Simulation summary

Within PBEsol, Ni2PtPdFe4 (P4/mmm) (1/1 superlattice) is found to have a formation energy of -0.10 eV per atom.